Calculated properties

[rev-vdW-DF2] ordered W0.25Mo0.75SeTe in P-6m2, #187, +2% (0001) biaxial strain: mean in-plane stress, positive in tension = 3.258 GPa